Calculated properties

## Nb8In [I4/mmm], (110) surface, 20.8 Å film
optB88-vdW results
average DOS within approximately ±0.2 eV of the Fermi level: 1.132 states/eV per atom

## MgAg<sub>8</sub>Sn<sub>2</sub>(110) surface [C2/m], film thickness 11.8 Å
hybrid DFT (HSE06) results
average DOS within approximately ±0.2 eV of the Fermi level: 0.287 states/eV per atom

## HfZrCN [P3m1]
BEEF-vdW results
average DOS within approximately ±0.2 eV of the Fermi level: 0.239 states/eV per atom

## LaZr<sub>8</sub>(001) surface [I4/mmm], film thickness 9.0 Å
r2SCAN+SOC results
remark: doubtful
average DOS within approximately ±0.2 eV of the Fermi level: 1.695 states/eV per atom

## Cr<sub>2</sub>NiB<sub>2</sub>(010) surface [Immm], film thickness 10.8 Å
DFT (r2SCAN) results
average DOS within approximately ±0.2 eV of the Fermi level: 0.619 states/eV per atom

## MgAgCu [P4/nmm]
DFT (LDA) results
average DOS within approximately ±0.2 eV of the Fermi level: 0.311 states/eV per atom

## Ta2Mo [I4/mmm], (110) surface, 9.1 Å film
DFT (r2SCAN) results
average DOS within approximately ±0.2 eV of the Fermi level: 0.785 states/eV per atom

## TiSnSe<sub>2</sub>Te<sub>2</sub> [P2/m], 2D sheet, 1L
r2SCAN+D3(BJ) results
remark: doubtful: the k-mesh, or the interpolation on it, may be too coarse
average DOS within approximately ±0.2 eV of the Fermi level: 0.253 states/eV per atom

## Sc<sub>4</sub>InBiN<sub>2</sub>(11-20) surface [P-6m2], film thickness 6.6 Å
hybrid DFT (HSE06) results
average DOS within approximately ±0.2 eV of the Fermi level: 0.541 states/eV per atom

## Bi<sub>2</sub>AsS(11-20) surface [R-3m], film thickness 4.0 Å
hybrid DFT (HSE06) results
average DOS within approximately ±0.2 eV of the Fermi level: 0.331 states/eV per atom

## Ni<sub>2</sub>HfGe<sub>2</sub>(100) surface [P4/nmm], film thickness 7.5 Å
DFT (r2SCAN) results
average DOS within approximately ±0.2 eV of the Fermi level: 0.573 states/eV per atom

## PtAu<sub>3</sub>, (110) thin film, around 8 Å thick, {100} surface in the parent cubic setting
DFT (PBEsol) results
average DOS within approximately ±0.2 eV of the Fermi level: 0.448 states/eV per atom

## Mg<sub>2</sub>Y<sub>3</sub>Au<sub>2</sub>AgIn [Amm2]
hybrid DFT (HSE06) results
average DOS within approximately ±0.2 eV of the Fermi level: 0.554 states/eV per atom

## NbW2Mo [F-43m], (110) surface, 9.0 Å film
HSE12 results
remark: doubtful
average DOS within approximately ±0.2 eV of the Fermi level: 0.469 states/eV per atom

## NiAs-type titanium(II) selenide(11-20) surface, film thickness 10.1 Å
DFT (LDA) results
average DOS within approximately ±0.2 eV of the Fermi level: 0.898 states/eV per atom

## BaPdNiGa [R3m]
DFT (LDA) results
average DOS within approximately ±0.2 eV of the Fermi level: 0.519 states/eV per atom
Fermi velocity averaged over the Fermi surface: 4.387 10⁵ m/s

## NiCuAl<sub>3</sub>(11-20) surface [R3m], film thickness 5.5 Å
mBEEF results
remark: doubtful
average DOS within approximately ±0.2 eV of the Fermi level: 0.417 states/eV per atom

## Rh<sub>3</sub>BSn [I4/mcm]
DFT (PBEsol) results
average DOS within approximately ±0.2 eV of the Fermi level: 0.381 states/eV per atom
G<sub>VRH</sub>: 67.03 GPa
isotropic Young's modulus in the Voigt–Reuss–Hill (VRH) scheme: 182.9 GPa
elastic stiffness c11: 321.7 GPa
elastic stiffness c12: 174.0 GPa
elastic stiffness c13: 171.0 GPa

## MgZr<sub>3</sub>N<sub>4</sub> [I4/mmm]
HISS results
average DOS within approximately ±0.2 eV of the Fermi level: 0.180 states/eV per atom

## AuGa2, (111) film, about 10 Å thick, with Zn for the outermost Ga
DFT (LDA) results
average DOS within approximately ±0.2 eV of the Fermi level: 0.369 states/eV per atom

## Ti<sub>2</sub>CoZn(110) surface [P4/mmm], film thickness 8.5 Å
DFT (PBEsol) results
average DOS within approximately ±0.2 eV of the Fermi level: 1.044 states/eV per atom
spin polarization around the Fermi energy: 20.36 %
maximum local spin moment: 0.778 Bohr magnetons

## Ti<sub>6</sub>CuTe<sub>2</sub> [P-62m]
DFT (LDA) results
average DOS within approximately ±0.2 eV of the Fermi level: 0.733 states/eV per atom

## VRhNiZn(110) surface [P4mm], film thickness 7.7 Å
DFT (r2SCAN) results
average DOS within approximately ±0.2 eV of the Fermi level: 0.826 states/eV per atom

## Sc3Pd2Cu [P4/mmm]
DFT (PBEsol) results
average DOS within approximately ±0.2 eV of the Fermi level: 0.677 states/eV per atom

## HfGeS [P4/nmm], (100) surface, 7.2 Å film
DFT (r2SCAN) results
remark: doubtful
average DOS within approximately ±0.2 eV of the Fermi level: 0.038 states/eV per atom

## Ti<sub>2</sub>TaAl<sub>3</sub>(010) surface [Cmmm], film thickness 11.9 Å
MS-B86bl results
average DOS within approximately ±0.2 eV of the Fermi level: 0.708 states/eV per atom

## YScSb(100) surface [P4/nmm], film thickness 6.4 Å
MS-PBEl results
average DOS within approximately ±0.2 eV of the Fermi level: 1.259 states/eV per atom

## Co<sub>2</sub>NiAg [I4/mmm]
DFT (r2SCAN) results
average DOS within approximately ±0.2 eV of the Fermi level: 0.861 states/eV per atom
Fermi velocity averaged over the Fermi surface: 3.539 10⁵ m/s
spin polarization around the Fermi energy: -69.35 %
elastic stiffness c11: 174.8 GPa
elastic stiffness c12: 228.7 GPa
elastic stiffness c13: 117.2 GPa

## MoRu<sub>3</sub>Al<sub>2</sub>(110) surface [P4/mmm], film thickness 4.2 Å
DFT (r2SCAN) results
average DOS within approximately ±0.2 eV of the Fermi level: 1.005 states/eV per atom

## LaCuIn<sub>2</sub>, (001) thin film, around 11 Å in thickness, indices relative to the ordered structure's axes, outermost In exchanged for Al
DFT (LDA) results
average DOS within approximately ±0.2 eV of the Fermi level: 0.683 states/eV per atom

## CsCuF<sub>3</sub>(100) surface [P4/mbm], film thickness 12.9 Å
EV93 results
average DOS within approximately ±0.2 eV of the Fermi level: 0.156 states/eV per atom
spin polarization around the Fermi energy: -9.27 %
maximum local spin moment: 0.708 Bohr magnetons

## Ca2RhF8 [C2/m], (001) surface, 12.7 Å film
BEEF-vdW results
average DOS within approximately ±0.2 eV of the Fermi level: 0.549 states/eV per atom
spin polarization around the Fermi energy: -98.74 %
maximum local spin moment: 0.691 Bohr magnetons